Q: What does r2SCAN ΔSCF on r2SCAN+rVV10 geometries give for a surface Si atom (bonded to 4 Ni and Si, and to Cl of the adsorbate; 0.1 Å above the adsorbate-free surface's top heavy atom) beside reacted MoOCl4 (split into Cl3MoO (on Ni and Si) and Cl (on Si)) on clean NiSi(010) (Pnma setting, b the shortest axis) (θ = 0.89 nm⁻²) (remark: its lab check passed, but had no case like this; the thin slab distorts; the surface is metastable, as it has a lower form; other products may be lower)?
A: The binding energy E_b of the silicon 2p3/2 level with respect to the Fermi energy after calibration to one experimental line is 99.77 eV, the Si 2p3/2 core-level shift with respect to the substrate line is 0.20 eV, the initial-state contribution to the substrate-referenced silicon 2p3/2 binding-energy shift is 0.14 eV and the final-state (screening) contribution to the Si 2p3/2 binding energy shift from the substrate line is 0.06 eV.

Q: What does RPBE//PBE0-D3(BJ) give for the gas-phase reaction Al(iPr-amd)(CH3)2 → Al(CH3)2 + iPr-amd (iPr-amd: N,N'-diisopropylacetamidinate) (remark: not checked against measurements)?
A: The molar enthalpy of reaction at 298 K is 420.8 kJ/mol.

Q: What does DFT (r2SCAN) give for co-substituted antipolar Pbca-ZrO2 with Ga at a cation fraction of 6.25% and F at an anion fraction of 3.12% (stress-free, Zr30Ga2O62F2 SQS supercell, one configuration) (remark: not checked against measurements)?
A: The shortest pseudocubic lattice parameter is 5.030 Å, the intermediate axis length of the pseudocubic unit cell is 5.095 Å and the largest pseudocubic lattice parameter is 5.256 Å.

Q: What does ωB97M-V/SMD//B3LYP-D4 with no outer waters give for the monoanion [SnCl(OH)4(H2O)]⁻ in water solution (octahedrally coordinated, singlet spin state)?
A: The bond order between tin and chlorine from Wiberg analysis is 0.58, the min. Sn–O(hydroxo) Wiberg bond order (WBO) is 0.55, the Sn–OH Wiberg bond order (highest value) is 0.57 and the Sn–O(H2O) WBI is 0.22.

Task: estimate the DFT (LDA) result for 12.5% Ge-substituted polar orthorhombic ZrO2 (Pca21) with layer-by-layer dopant filling of adjacent cation planes normal to a (Zr28Ge4O64 simulation cell under stress-free conditions, homogeneous 180° switching with the roles of the ferroelectric and spacer layers reversed) (remark: the same calculation in r2SCAN+rVV10 missed its lab check; real films switch at far lower fields).
Answer: intrinsic coercive field from the maximum slope of the switching path, forward 8.5 MV/cm and backward-switching intrinsic E_c, from the steepest gradient of the energy–polarization path 6.8 MV/cm

Task: estimate the ωB97X-D3(BJ) result for gaseous GeF4(thf)⁻ (doublet, in loosely held pieces, anion of: tetrafluoro(tetrahydrofuran)germanium).
Answer: Hirshfeld partial charge on germanium 0.37 e, lowest F Hirshfeld atomic charge -0.34 e, Hirshfeld charge of the most positive fluorine atom -0.29 e, Hirshfeld N_α − N_β for the Ge atom 0.62, lowest integrated spin density on a single F atom (Hirshfeld partitioning) 0.04 and maximum Hirshfeld atomic spin population for F 0.15

Q: What does DFT (r2SCAN) give for interstitial H in a stack of a-Al2O3 between Mo(110) electrodes, O-enriched by 6.2 per nm² (site 5.0 Å from the electrode's outer plane (interface 1, in a-Al2O3), 8.9×10¹³ /cm²) (remark: one site in one model; only one void was searched; not checked against measurements)?
A: The formation energy at the metal gate Fermi level, chemical potential from H2 molecules is 0.59 eV.

Task: estimate the DFT (r2SCAN) result for the antiphase boundary on (110) in aluminum arsenide in F-43m, No. 216 (offset in-plane from the ideal structure, free-hole density n_h = 2×10²⁰/cm³).
Answer: expansion normal to the fault plane 0.082 Å

Task: estimate the B2GP-PLYP-D3(BJ)//ωB97X-D3(BJ) result for gaseous ReOBr (name: bromooxorhenium) (remark: the singlet is spin-contaminated, so the true gap is probably about twice this).
Answer: ΔE_elec(singlet − triplet) 0.36 eV

Task: estimate the DFT (LDA) result for ZrO2 with the monoclinic P21/c structure, Sc acceptors on 6.25% of the cation sublattice, O-site vacancies (1.56%) providing charge compensation (in-plane lattice fixed to the polar phase's (001) plane at +2% biaxial strain, most stable orientation of this phase, one Zr30Sc2O63 special quasirandom structure) (remark: not checked against measurements).
Answer: shortest pseudocubic lattice parameter 5.108 Å, intermediate axis length of the pseudocubic unit cell 5.115 Å and largest pseudocubic lattice parameter 5.305 Å

Task: estimate the transition-state theory on r2SCAN+rVV10 result for one CO molecule in porous OSG (SiCOH) with CH3/Si = 2/3 (Si27C18O45H54 cell) (at the limiting aperture of a single model cell, centered 2.93 Å from the closest atom of the undeformed glass, with a nearest contact of 2.85 Å from diffusant C to network H) (remark: not checked against measurements; the glass is a bond-switching model; what the saddle joins is unconfirmed; a lower path may be missing; the top is approximate, as no saddle converged; uncertain by an order of magnitude or more; a real film may be far more permeable).
Answer: cell-specific log10 permeability (mol/(m s Pa), dilute gas, T = 25 °C) -11.7, cell-specific log10 permeability (mol/(m s Pa), dilute gas, T = 200 °C) -12.2 and cell-specific log10 permeability (mol/(m s Pa), dilute gas, T = 400 °C) -12.4

Q: What does PBE0-D3(BJ)//ωB97X-D3(BJ) give for the gas-phase DI process e⁻ + SiF(OH) → 2e⁻ + SiF⁺ + OH (remark: not checked against measurements)?
A: The reaction threshold energy from thermochemistry at 0 K is 12.84 eV.

Task: estimate the DFT-PBEsol result for interstitial O segregated to the tetragonal WSi2(110)/TiN(111) interface with Ti termination of the TiN (interfacial solute density of one atom per 0.71 nm², 4:9 surface cells in coincidence at 0.2°, TiN side strained by 1.2% and 0.4%) (remark: not checked against measurements; an idealized interface, with no sites tried inside the TiN).
Answer: interstitial segregation energy from bulk WSi2 at the lowest-energy segregation site (negative if exothermic) -3.80 eV

Task: estimate the hybrid DFT (HSE06) result for the complex formed by a fluorine-for-carbon substitution and a silicon vacancy (F_C–V_Si) in 4H-silicon carbide in P6_3mc, No. 186 (hexagonal (h) C site and quasicubic (k) Si site, spin moment 0 μB (q = -1) and 1 μB (q = -2), metastable at q = -2).
Answer: (1-/2-) level relative to the valence band maximum 2.76 eV and (1-/2-) level's depth below the conduction band minimum 0.38 eV

Task: estimate the CCSD(T)//ωB97X-D3(BJ) result for the gas-phase dissociative electron attachment e⁻ + HfF3(NMe2) → HfF2(NMe2) + F⁻ (remark: not checked against measurements).
Answer: reaction threshold energy from thermochemistry at 0 K 3.55 eV

Task: estimate the ωB97M-V//r2SCAN+rVV10 result for the etch reaction SnF4(s) + 4 HCl(g) → SnCl4(g) + 4 HF(g) of bulk SnF4 in I4/mmm (remark: only r2SCAN+rVV10 has a lab check's verdict).
Answer: net reaction energy per atom removed 0.39 eV